First-principles data

Crystal	Symmetry	System	Method	Theoretical smallest direct gap [eV]
BaCO3	R32	on the lattice of SrCO3	HSE	6.502